crystal & system & theory & remark & nearest-neighbour Ag–C distance, charge state +2 [Å] \\
\hline
beta-CSi & interstitial Ag & DD-RSH-CAM & this charge state isn't settled & 1.99 \\